{"compound": "Si etch reaction in which OH⁻(aq) accompanied by N(CH₃)₄⁺(aq) cleaves the Si-Si bond of the model cluster SiHF₂-SiH₃", "system": "1 M pre-complexed etchant, +3 explicit H2O, associative route, alternative to the lowest route found", "method": "r2SCAN-D4/SMD//B3LYP-D4", "remark": "this method missed its lab check; rough, as a constrained structure stands in for a saddle", "Gibbs energy barrier at 25 °C (largest rise from the reactants or any minimum reached first) [kJ/mol]": 51.0}
{"compound": "aqueous oxidation of the Ge-Ge bond of GeH2-Ge on an edge of a ten-atom cage cut from germanium and capped with H, as on a (100) face (a cluster model of germanium) by H2O2", "system": "one-step oxidation, [etchant] = 1 M, 3 extra explicit H2O", "method": "LC-ωPBE-D3(BJ)/SMD//B3LYP-D4", "remark": "this method missed its lab check; B3LYP-D4 and ωB97M-V disagree, so the saddle may be misplaced; ωB97M-V's barriers for Ge and SiGe are far above those from measured etch rates", "Gibbs energy barrier at 25 °C (largest rise from the reactants or any minimum reached first) [kJ/mol]": 203.7, "log10 of the Eyring rate per bond in s⁻¹ (25 °C, 1 mol/L of etchant)": -22.9}
{"compound": "oxidation of the Si-H bond of SiH(NH₂)₂-H by the HO₂⁻ anion in aqueous solution, SiH(NH₂)₂-H modelling H-rich nitride or polysilazane", "system": "3 additional explicit water molecules, 1 M etchant, stepwise oxidation, alternative to the lowest pathway found", "method": "LC-ωPBE-D3(BJ)/SMD//B3LYP-D4", "remark": "this method missed its lab check", "Gibbs energy barrier at 25 °C (largest rise from the reactants or any minimum reached first) [kJ/mol]": 94.5}
{"compound": "aqueous-phase scission of the germanium–oxygen bond in Ge(OH)₃-OGe(OH)₃ (a molecular model for GeO₂) by H₃PO₄", "system": "microsolvated by 4 extra waters, 1 mol/L etchant, associative route", "method": "PBE0-D3(BJ)/SMD//B3LYP-D4", "remark": "this method missed its lab check", "Gibbs energy barrier at 25 °C (largest rise from the reactants or any minimum reached first) [kJ/mol]": 29.8, "log10 of the Eyring rate per bond in s⁻¹ (25 °C, 1 mol/L of etchant)": 7.6}
{"compound": "cleavage of the Si–O bond in the Sn silicate model cluster SiF₃-OSn(OH)₃ by aqueous HF in the presence of H₃O⁺", "system": "associative mechanism, 3 additional explicit waters, preformed etchant complex at 1 mol/L", "method": "PBE0-D3(BJ)/SMD//B3LYP-D4", "remark": "this method missed its lab check; the metal has fewer neighbors than in many solids, so may react far more easily than its film; the metal may hold too few waters; forms with a further bridge, which can be much lower, were left out", "Gibbs energy barrier at 25 °C (largest rise from the reactants or any minimum reached first) [kJ/mol]": 30.0, "log10 of the Eyring rate per bond in s⁻¹ (25 °C, 1 mol/L of preassociated etchant)": 7.5}
{"compound": "breaking of the Si–O bond (SiF₂-O in ring SiF₂O(SiH₂O)₃, cluster model of SiO₂) by H₃PO₄ in aqueous solution", "system": "microsolvated by 3 extra waters, 1 mol/L etchant, associative route", "method": "LC-ωPBE-D3(BJ)/SMD//B3LYP-D4", "remark": "this method missed its lab check", "Gibbs energy barrier at 25 °C (largest rise from the reactants or any minimum reached first) [kJ/mol]": 58.3, "log10 of the Eyring rate per bond in s⁻¹ (25 °C, 1 mol/L of etchant)": 2.6}
{"compound": "aqueous cleavage of the Si-H bond of Si(OH)-H on an edge of a ten-atom cage cut from silicon and capped with H, as on a (100) face (a cluster model of silicon) by HF2⁻ with NH4⁺", "system": "1 M pre-complexed etchant, +3 explicit H2O, associative route, alternative to the lowest route found", "method": "r2SCAN-D4/SMD//B3LYP-D4", "remark": "this method missed its lab check; rough, as a constrained structure stands in for a saddle", "Gibbs energy barrier at 25 °C (largest rise from the reactants or any minimum reached first) [kJ/mol]": 83.1}
{"compound": "the aqueous cleavage of the Si-H bond of SiF3-H by F⁻ with NH4⁺", "system": "3 further explicit waters, etchant at 1 mol/L, its parts already together, an alternative to the lowest path found, associative path", "method": "PBE0-D3(BJ)/SMD//B3LYP-D4", "remark": "this method missed its lab check; rough, as a constrained structure stands in for a saddle", "Gibbs energy barrier at 25 °C (largest rise from the reactants or any minimum reached first) [kJ/mol]": 65.9}
{"compound": "H₃PO₄-aided aqueous hydrolysis of Si-O in Si(C₆H₅)(OH)₂-OSiH₃, a cluster model of a low-κ film or a silane monolayer", "system": "with 3 extra explicit water molecules and 1 M etchant, via an associative route other than the lowest route identified", "method": "PBE0-D3(BJ)/SMD//B3LYP-D4", "remark": "this method missed its lab check", "Gibbs energy barrier at 25 °C (largest rise from the reactants or any minimum reached first) [kJ/mol]": 79.1}
{"compound": "the aqueous oxidation of the Si-H bond of SiH(SiH3)F-H (a cluster model of silicon) by H2O2", "system": "3 further explicit waters, etchant at 1 mol/L, multistep oxidation", "method": "r2SCAN-D4/SMD//B3LYP-D4", "remark": "this method missed its lab check", "Gibbs energy barrier at 25 °C (largest rise from the reactants or any minimum reached first) [kJ/mol]": 51.3, "log10 of the Eyring rate per bond in s⁻¹ (25 °C, 1 mol/L of etchant)": 3.8}
{"compound": "the aqueous cleavage of the Si-Si bond of Si(OSiH3)(SiH3)2-SiH3 (a cluster model of silicon under its native oxide) by OH⁻", "system": "3 further explicit waters, etchant at 1 mol/L, associative path", "method": "ωB97M-V/C-PCM//B3LYP-D4", "remark": "this method missed its lab check", "Gibbs energy barrier at 25 °C (largest rise from the reactants or any minimum reached first) [kJ/mol]": 30.7, "log10 of the Eyring rate per bond in s⁻¹ (25 °C, 1 mol/L of etchant)": 7.4}
{"compound": "the aqueous cleavage of the Si-Si bond of Si(SiH3)F2-SiH3 (a cluster model of silicon) by water", "system": "4 further explicit waters, in pure water, associative path", "method": "PBE0-D3(BJ)/SMD//B3LYP-D4", "remark": "this method missed its lab check", "Gibbs energy barrier at 25 °C (largest rise from the reactants or any minimum reached first) [kJ/mol]": 73.5, "log10 of the Eyring rate per bond in s⁻¹ (25 °C, in pure water)": -0.1}